AlIrNb [P-62m, #189] / DFT (r2SCAN) / Nb 4d contribution to N(E_F) in states per eV per Nb atom: 0.64 / Ir 5d contribution to N(E_F) in states per eV per Ir atom: 0.32 / Al 3p contribution to N(E_F) in states per eV per Al atom: 0.20
Cu3La2Si5 [Ibam, #72] / DFT (r2SCAN) / La 5d contribution to N(E_F) in states per eV per La atom: 0.33 / La 4f contribution to N(E_F) in states per eV per La atom: 0.11 / Cu 3d contribution to N(E_F) in states per eV per Cu atom: 0.085 / Si 3p contribution to N(E_F) in states per eV per Si atom: 0.23
Ga3Ge2RuScY2 [Amm2, #38] / DFT (r2SCAN) / Y 4d contribution to N(E_F) in states per eV per Y atom: 0.38 / Sc 3d contribution to N(E_F) in states per eV per Sc atom: 0.46 / Ru 4d contribution to N(E_F) in states per eV per Ru atom: 0.25 / Ga 4s contribution to N(E_F) in states per eV per Ga atom: 0.023 / Ga 4p contribution to N(E_F) in states per eV per Ga atom: 0.14 / Ge 4s contribution to N(E_F) in states per eV per Ge atom: 0.005
CaGaMg6 [Amm2, #38] / DFT (r2SCAN) / Ca 3d contribution to N(E_F) in states per eV per Ca atom: 0.62 / Ga 4s contribution to N(E_F) in states per eV per Ga atom: 0.055 / Ga 4p contribution to N(E_F) in states per eV per Ga atom: 0.60
PtSn2Zr6 [P-62m, #189] / DFT (r2SCAN) / Zr 4d contribution to N(E_F) in states per eV per Zr atom: 0.94 / Pt 5d contribution to N(E_F) in states per eV per Pt atom: 0.18 / Sn 5s contribution to N(E_F) in states per eV per Sn atom: 0.010 / Sn 5p contribution to N(E_F) in states per eV per Sn atom: 0.22
Hf2MnPd [P4/mmm, #123] / DFT (r2SCAN) / Hf 5d contribution to N(E_F) in states per eV per Hf atom: 0.49 / Mn 3d contribution to N(E_F) in states per eV per Mn atom: 0.43 / Pd 4d contribution to N(E_F) in states per eV per Pd atom: 0.25
NOSb2Sr6 [Fm-3m, #225] / r²SCAN+rVV10 / Sr 4d contribution to N(E_F) in states per eV per Sr atom: 0.31 / Sb 5s contribution to N(E_F) in states per eV per Sb atom: 0.013 / Sb 5p contribution to N(E_F) in states per eV per Sb atom: 0.042 / O 2p contribution to N(E_F) in states per eV per O atom: 0.005 / N 2p contribution to N(E_F) in states per eV per N atom: 0.006
Cr4Hf4Si7 [I4/mmm, #139] / DFT (r2SCAN) / Hf 5d contribution to N(E_F) in states per eV per Hf atom: 0.60 / Cr 3d contribution to N(E_F) in states per eV per Cr atom: 0.87 / Si 3p contribution to N(E_F) in states per eV per Si atom: 0.12
Co2La5Pt [I4/mcm, #140] / DFT (r2SCAN) / La 5d contribution to N(E_F) in states per eV per La atom: 0.82 / La 4f contribution to N(E_F) in states per eV per La atom: 0.094 / Co 3d contribution to N(E_F) in states per eV per Co atom: 0.40 / Pt 5d contribution to N(E_F) in states per eV per Pt atom: 0.099
Ca2CuAuAs2 [P-6m2] / DFT (r2SCAN) / Ca 3d contribution to N(E_F) in states per eV per Ca atom: 0.022 / Cu 3d contribution to N(E_F) in states per eV per Cu atom: 0.004 / Au 5d contribution to N(E_F) in states per eV per Au atom: 0.010 / As 4s contribution to N(E_F) in states per eV per As atom: 0.001 / As 4p contribution to N(E_F) in states per eV per As atom: 0.021
La2Au4ZnAl3 [P-4m2] / DFT (r2SCAN) / La 5d contribution to N(E_F) in states per eV per La atom: 1.18 / La 4f contribution to N(E_F) in states per eV per La atom: 0.093 / Au 5d contribution to N(E_F) in states per eV per Au atom: 0.11 / Zn 3d contribution to N(E_F) in states per eV per Zn atom: 0.010 / Al 3p contribution to N(E_F) in states per eV per Al atom: 0.58
Ba2Pd6CuP [R-3m] / DFT (r2SCAN) / Ba 5d contribution to N(E_F) in states per eV per Ba atom: 0.13 / Pd 4d contribution to N(E_F) in states per eV per Pd atom: 0.11 / Cu 3d contribution to N(E_F) in states per eV per Cu atom: 0.055 / P 3p contribution to N(E_F) in states per eV per P atom: 0.20